| compound | space group | functional | remark | ΔH_mix relative to CdSnAsSb (R3m) and CdPbAsSb (R3m) [meV/atom] |
|---|---|---|---|---|
| Cd₃SnPb₂As₃Sb₃ | #8 | rev-vdW-DF2 | doubtful: it includes the strain energy of another functional's geometry | -0.784 |